DFT results

DFT (r2SCAN) run on Ir3 O12 Rh5 [R3, no. 146] finished: bulk modulus B0 = 256 GPa